{"compound": "Si", "space_group": "Fd-3m", "system": "Rh on Si's site at the 30° Shockley partial, Burgers vector 1/6⟨112⟩, line along ⟨110⟩, glide plane (111), core structure: glide set, with its core atoms paired along the line, one defect per 15.4 Å of line", "method": "r²SCAN", "distance between rhodium and its closest atom in the bulk, charge +1 [Å]": 2.33, "Löwdin atomic charge on Rh in the bulk (q = +1) [e]": 0.17}
{"compound": "excess Rh atom dissolved in methylated organosilicate (SiCOH), one –CH3 per Si", "system": "net charge 0, mean of per-cell minimum-energy sites", "method": "r²SCAN", "remark": "this method missed its lab check; the glass is a bond-switching model", "dNN of Rh [Å]": 2.03}